First-principles data

1. MoSi2(001) (I4/mmm) deposited on KLaTe2(10-14) (R-3m): r2SCAN+rVV10 with HSE06 band edges (remark: this method failed a lab check: a barrier's change between two metals on one substrate) n-type SBH 1.06 eV, p-type SBH 0.901 eV
2. SrIn2P2(0001) (P63/mmc)/CaO(100) (Fm-3m) heterojunction: r2SCAN+rVV10 with HSE06 band edges VBO (SrIn2P2 relative to CaO) 3.27 eV, CBO (SrIn2P2 relative to CaO) -1.04 eV
3. Mg(10-11) (P63/mmc) grown on MgB7(010) (Imma): r2SCAN+rVV10 (remark: this method failed a lab check: work of separation) separation work 2.13 J/m^2
4. monolayer MoSe2 stacked on monolayer SnS2: r2SCAN+rVV10 with HSE06 band edges CBO (MoSe2 relative to SnS2) 1.06 eV
5. Fm-3m CaO(100) on F-43m AgI(110), fit 2: r2SCAN+rVV10 separation work 0.365 J/m^2, shortest distance across the interface 2.21 Å, interfacial dipole energy -1.52 eV
6. Fm-3m NbN(100) on Pbcn CaB2O4(101): r2SCAN+rVV10 shortest distance across the interface 1.61 Å, interfacial dipole energy -0.0758 eV
7. Co(10-11) (P63/mmc) grown on Bi(01-12) (R-3m): r2SCAN+rVV10 separation work 2.14 J/m^2, shortest distance across the interface 2.67 Å, contact potential V_c 0.903 eV
8. Lu2SiO5(10-1) (C2/c) grown on InGaSb2(001) (P-4m2) [zincblende (100)]: r2SCAN+rVV10 separation work 0.733 J/m^2, shortest distance across the interface 2.28 Å, interfacial dipole energy -0.457 eV